Task: estimate the r2SCAN with semicore states result for an In atom (bonded to 6 O at 2.14 to 2.33 Å) in amorphous InGaZnO4 of low density (5.53 g/cm³) (defect-free, quenched sample 8) (remark: such values missed their lab check, which had only other elements; a learned potential made the glass).
Answer: ¹¹⁵In C_Q 131 MHz

Task: estimate the DFT-PBEsol result for Ni migration by the interstitial mechanism in beta-Ga2O3 (C2/m) (path: the lowest for long-range travel along one line, charge +1) (remark: not checked against measurements).
Answer: migration energy ΔEm 0.08 eV